First-principles data

Na5TaWSe8 (P-4), (001) surface
functional: r2SCAN+rVV10
remark: may be polar
specific surface energy: 0.35 J/m2